Computed values

GeS₄Sb₂ (R3m), neutral vacancy on the antimony sublattice (V_Sb) (site 2 of 2), 28-atom supercell, elemental reference states; r2SCAN+rVV10 (remark: doubtful: it includes the strain energy of another functional's geometry); defect formation enthalpy ΔHf: 0.65 eV
manganese sulfide (MnS) (I4̄m2), neutral vacancy on the manganese sublattice (V_Mn), 32-atom supercell at +2% equibiaxial strain parallel to (001), Mn-rich growth conditions; MACE-MPA-0 (machine-learned potential) (remark: doubtful: it relaxed to a cell whose proportions differ from the given one's by over 8%); defect formation enthalpy ΔHf: 1.10 eV
AlGaO₆Sc₂ (R3), neutral vacancy on the aluminum sublattice (V_Al), 40-atom supercell, elemental reference states; PBE (remark: doubtful: it includes the strain energy of another functional's geometry); defect formation enthalpy ΔHf: 12.28 eV
Co₂Fe₂NiPt (P4mm), neutral vacancy on the nickel sublattice (V_Ni), 24-atom supercell, elemental reference states; PBE; defect formation enthalpy ΔHf: 0.99 eV
rock-salt SrS (Fm-3m), neutral Sr vacancy, 32-atom cell, S-rich; PET-OMat-S (machine-learned potential); defect formation enthalpy ΔHf: 2.71 eV
Ba₄Cl₇I (Pm), neutral hydrogen in an interstitial position (Hᵢ), 24-atom supercell, elemental reference states; PET-OMat-S+D3(BJ) (machine-learned potential); defect formation enthalpy ΔHf: 2.21 eV
LiMg2Pt (Fm-3m), neutral Li vacancy, 32-atom cell, from the pure elements; optB88-vdW (remark: doubtful: it includes the strain energy of another functional's geometry); defect formation enthalpy ΔHf: 0.26 eV
BGaSb₂ (R3m), neutral vacancy on the gallium sublattice (V_Ga), 28-atom supercell, elemental reference states; PBE (remark: doubtful: it includes the strain energy of another functional's geometry); defect formation enthalpy ΔHf: -0.22 eV
Ge₄STe₃ (Pm), neutral vacancy on the germanium sublattice (V_Ge) (next to 1 S and 5 Te), 32-atom supercell, elemental reference states; PBEsol; defect formation enthalpy ΔHf: 0.45 eV
Ba₂O₆TaTi (P4/mmm), neutral vacancy on the oxygen sublattice (V_O) (next to 1 Ta and 1 Ti), 30-atom supercell, elemental reference states; PBE; defect formation enthalpy ΔHf: 6.26 eV
Ge3N4 (I-43d), neutral F interstitial, 28-atom cell, N-rich; PBE; defect formation enthalpy ΔHf: 1.05 eV
wurtzite GaAs (P63mc), neutral As vacancy, 36-atom cell, As-rich; PBEsol; defect formation enthalpy ΔHf: 3.06 eV
Ge₅N₈Si (Pm), neutral vacancy on the nitrogen sublattice (V_N) (site 3 of 8), 28-atom supercell, elemental reference states; PBEsol (remark: doubtful: it includes the strain energy of another functional's geometry); defect formation enthalpy ΔHf: 2.42 eV
BeSiZr (Cmcm), neutral vacancy on the silicon sublattice (V_Si), +0.75% biaxial epitaxial strain on (101̄0) (ordered-phase indexing), 24-atom simulation cell, elemental phases as reference; LDA; defect formation enthalpy ΔHf: 3.95 eV
La₅O₉Y (Cm), neutral vacancy on the oxygen sublattice (V_O) (site 4 of 9), 45-atom supercell, elemental reference states; r2SCAN+D3(BJ); defect formation enthalpy ΔHf: 6.93 eV
CaGaGe (P6₃/mmc), neutral germanium antisite on the gallium site (Ge_Ga), 36-atom supercell, elemental reference states; PBE (remark: doubtful: it includes the strain energy of another functional's geometry); defect formation enthalpy ΔHf: 0.51 eV